Formula	Symmetry	Method	Compression modulus [GPa]
K3Au3Br8	C2/c	r2SCAN+rVV10	19
Zr48Si15Bi	P1	DFT (r2SCAN)	116
ZnInON	Pca2_1	r2SCAN+rVV10	141
Ca3MgTe4	Cmmm	DFT (r2SCAN)	42